Computed values

We ran DFT (r2SCAN) on Sb<sub>2</sub>Ti<sub>6</sub>Zn (P-62m) and found that its magnitude of C<sub>Q</sub>(Sb) is 89.8 MHz and its max. NQR freq. (Sb) is 27.0 MHz. We ran r2SCAN+rVV10 on Br<sub>4</sub>FrNbO (C2) and found that its distance between the nearest niobium and oxygen atoms is 1.75 angstrom, its distance between the nearest niobium and bromine atoms is 2.53 angstrom and its distance between the nearest francium and bromine atoms is 3.60 angstrom. We ran DFT (r2SCAN) on AlMo<sub>5</sub>Nb<sub>6</sub> (Immm) and found that its CIE L* is 82, its colour parameter a* is 1, its colour coordinate b* is 4 and its chroma C* is 4. We ran DFT (r2SCAN) on BiPdY (P6<sub>3</sub>mc) and found that its average QTAIM charge of Y is 1.69 e, its average QTAIM charge of Pd is -0.96 e and its average QTAIM charge of Bi is -0.73 e. When Sc4O3N (Pm-3m) is calculated with DFT (r2SCAN), the Sc 3d partial density of states at the Fermi level per eV per Sc atom is 0.58, the O 2p partial density of states at the Fermi level per eV per O atom is 0.056 and the N 2p partial density of states at the Fermi level per eV per N atom is 0.065. When Fr<sub>4</sub>PtS (P4/mmm) is calculated with DFT (r2SCAN), the E_above_hull is 48 meV/atom, the calculated density is 6.49 g/cm3 and the formation enthalpy with spin-orbit coupling is -0.564 eV atom⁻¹. We ran DFT (r2SCAN) on L10 AuFe and found that its ħω_p (intraband, unscreened) is 7.20 eV, its smallest eigenvalue of the unscreened plasma frequency tensor is 6.92 eV, its quasi-static Q<sub>LSPR</sub> (−ε<sub>1</sub>/ε<sub>2</sub>) at 633 nm is 0.95, its α<sub>s</sub> (opaque sample) is 32 %, its VLT (10 nm film) is 42 % and its width of the hyperbolic region is 0.00 eV. When AgNbS<sub>3</sub> (P-1) is calculated with r2SCAN+rVV10, the distance between the nearest niobium and sulfur atoms is 2.45 angstrom and the distance between the nearest silver and sulfur atoms is 2.53 angstrom. When Al<sub>5</sub>BiCa<sub>5</sub> (P-6m2) is calculated with DFT (r2SCAN), the CIE L* is 79, the colour parameter a* is 3, the colour coordinate b* is -1 and the chroma C* is 3. We ran hybrid DFT (HSE06) on F<sub>3</sub>FrRb<sub>2</sub> (Immm) and found that its calculated direct gap E<sub>g</sub>^dir is 6.69 eV, its calculated electronic band gap E<sub>g</sub> with SOC included is 6.45 eV and its calculated min. direct gap (incl. SOC) is 6.48 eV. We ran DFT (r2SCAN) on N<sub>5</sub>Zr<sub>6</sub> (C2/m) and found that its absorptive part of the interband relative permittivity at 3 eV is 6.1 and its absorptive part of the interband relative permittivity at 5 eV is 4.3. When InLa<sub>2</sub>Ni<sub>4</sub>P<sub>3</sub> (P-4m2) is calculated with DFT (r2SCAN), the 400–700 nm absorption cross section per volume of a sphere in water in the small-particle limit is 16 μm²/μm³ and the 700–1350 nm absorption cross section per volume of a sphere in water in the small-particle limit is 8.2 μm²/μm³. When ReV<sub>2</sub> (I4/mmm) is calculated with DFT (r2SCAN), the absorptive part of the interband relative permittivity at 0.5 eV is 31, the absorptive part of the interband relative permittivity at 0.75 eV is 37, the absorptive part of the interband relative permittivity at 1 eV is 52, the absorptive part of the interband relative permittivity at 1.25 eV is 39, the absorptive part of the interband relative permittivity at 1.5 eV is 31 and the absorptive part of the interband relative permittivity at 2 eV is 26. When BaNiAl9 (P63/mmc) is calculated with DFT (r2SCAN), the calculated band gap is 0.00 eV. When MgSb<sub>2</sub>Zr<sub>6</sub> (P-62m) is calculated with DFT (r2SCAN), the volume per atom is 22.7 Å^3/atom. We ran DFT (r2SCAN) on Ba2Ag6In (P-3m1) and found that its 400–700 nm absorption cross section per volume of a sphere in water in the small-particle limit is 28 μm²/μm³ and its 700–1350 nm absorption cross section per volume of a sphere in water in the small-particle limit is 5.1 μm²/μm³. We ran DFT (r2SCAN) on Co<sub>4</sub>HfP<sub>2</sub> (P4<sub>2</sub>/mnm) and found that its distance between the nearest cobalt and phosphorus atoms is 2.21 angstrom and its distance between the nearest hafnium and phosphorus atoms is 2.70 angstrom. When RbAgMoO4 (P21/m) is calculated with DFT (r2SCAN), the electron effective mass is 2.50 mₑ. We ran DFT (r2SCAN) on BaIn<sub>3</sub>Pt (I4mm) and found that its incompressibility is 59 GPa. When Tl3Pb2CrSe6 (C2/m) is calculated with r2SCAN+rVV10, the formation energy is -0.54 eV atom⁻¹. We ran r2SCAN+rVV10 on MoO<sub>2</sub>Cl<sub>2</sub>·H<sub>2</sub>O (Pmn2<sub>1</sub>) and found that its bulk-to-shear modulus ratio is 1.73, its longitudinal sound velocity is 3.83 km/s, its shear-wave speed c<sub>s</sub> is 2.19 km/s, its average elastic wave velocity v<sub>m</sub> is 2.43 km/s, its Debye temperature is 294 K and its minimum lattice thermal conductivity is 0.75 W/(m·K). We ran DFT (r2SCAN) on AlGeTc (I4mm) and found that its average QTAIM charge of Tc is -1.41 e, its average QTAIM charge of Al is 1.90 e and its average QTAIM charge of Ge is -0.49 e. When Y6InSe3S2 (C2/m) is calculated with DFT (r2SCAN), the absorptive part of the interband relative permittivity at 0.5 eV is 48, the absorptive part of the interband relative permittivity at 0.75 eV is 28, the absorptive part of the interband relative permittivity at 1 eV is 15, the absorptive part of the interband relative permittivity at 1.25 eV is 15, the absorptive part of the interband relative permittivity at 1.5 eV is 12 and the absorptive part of the interband relative permittivity at 2 eV is 7.3. When AlGa<sub>2</sub>Pd<sub>4</sub>Y (R-3m) is calculated with DFT (r2SCAN), the shear elastic modulus is 45.5 GPa, the modulus of elasticity in tension is 121 GPa, the Poisson's ratio is 0.33, the calculated density is 8.48 g/cm3, the bulk modulus is 115 GPa and the A<sub>U</sub> is 0.47.